First-principles data

Within PET-OMAD-S (machine-learned potential), neutral $\mathrm{V_{Se}}$ in MgCd$_{3}$SeTe$_{3}$ [Amm2] (32-atom cell, from the pure elements) is found to have an energy of formation of 2.62 eV.
Within PBEsol, neutral $\mathrm{V_{C}}$ (site 4 of 4) in Zr$_{3}$Ta$_{3}$Al$_{2}$C$_{4}$ [P3m1] (36-atom cell, from the pure elements) is found to have an energy of formation of 2.49 eV.
Neutral $\mathrm{V_{Zn}}$ (site 1 of 2) in CdZnS$_{2}$ [Pmm2] (24-atom cell, from the pure elements) was studied in PBEsol (remark: doubtful), where its energy of formation equals 4.10 eV.
Neutral $\mathrm{V_{Al}}$ (site 1 of 9) in Pt$_{4}$NiCuAl$_{9}$ [Cm] (45-atom cell, from the pure elements) was studied in r2SCAN+rVV10+SOC (remark: doubtful: it includes the strain energy of another functional's geometry), where its energy of formation equals 2.16 eV.
A neutral Cs interstitial in CsKSeF6 [P312] (27-atom cell, from the pure elements) was studied in LDA (remark: doubtful: it includes the strain energy of another functional's geometry), where its energy of formation equals -0.51 eV.
Neutral $\mathrm{N_{i}}$ in Hf$_{2}$AgZn$_{2}$ [P4/mbm] (30-atom cell, from the pure elements) was studied in HSE06 (remark: doubtful: it includes the strain energy of another functional's geometry), where its energy of formation equals -1.70 eV.
Within LDA, neutral $\mathrm{Hf_{Pd}}$ (site 1 of 4) in HfPd$_{9}$Sn$_{2}$ [P4/mmm] (24-atom cell, from the pure elements) (remark: doubtful: it includes the strain energy of another functional's geometry) is found to have an energy of formation of 1.45 eV.
A neutral P-on-Si antisite in Nb5Si2P [Fmmm] (32-atom cell, from the pure elements) was studied in AM05 (remark: doubtful: it includes the strain energy of another functional's geometry), where its energy of formation equals -0.40 eV.
Within PET-MAD-S 1.6 (machine-learned potential), neutral $\mathrm{Sb_{Al}}$ in InGa$_{2}$AlSb$_{4}$ [I$\bar{4}$] (32-atom cell, from the pure elements) is found to have an energy of formation of 1.60 eV.
A neutral S vacancy (site 6 of 6) in Mg3Cd5S6Se2 [Cm] (32-atom cell, from the pure elements) was studied in r2SCAN, where its energy of formation equals 3.73 eV.
Neutral $\mathrm{V_{Pt}}$ (next to 8 Al, 1 Ni and 5 Pt) in IrPt$_{2}$Ni$_{3}$Al$_{6}$ [P4mm] (48-atom cell, from the pure elements) was studied in SevenNet-l3i5 (machine-learned potential), where its energy of formation equals 1.32 eV.
Within PBEsol, neutral $\mathrm{V_{Hf}}$ in LaHfP$_{2}$ [R$\bar{3}$m] (28-atom cell, from the pure elements) is found to have an energy of formation of 4.93 eV.
Within r2SCAN+D3(BJ), neutral $\mathrm{V_{C}}$ in Zr$_{4}$CO [Pnc2] (24-atom cell, from the pure elements) is found to have an energy of formation of 1.96 eV.
Neutral $\mathrm{Sc_{Rh}}$ in ScRhCoIn [F$\bar{4}$3m] (32-atom cell, from the pure elements) was studied in PBEsol, where its energy of formation equals 1.76 eV.
Neutral $\mathrm{V_{Ge}}$ (next to 8 Ge, 2 Nb, 1 Si and 3 Ti) in Ti$_{3}$NbGe$_{5}$Si$_{3}$ [P2] (36-atom cell, from the pure elements) was studied in MS-B86bl (remark: doubtful: it includes the strain energy of another functional's geometry), where its energy of formation equals 1.99 eV.
Neutral $\mathrm{V_{Sr}}$ in SrInSn$_{4}$ [Immm] (24-atom cell, from the pure elements) was studied in HSE06 (remark: doubtful: it includes the strain energy of another functional's geometry), where its energy of formation equals 2.83 eV.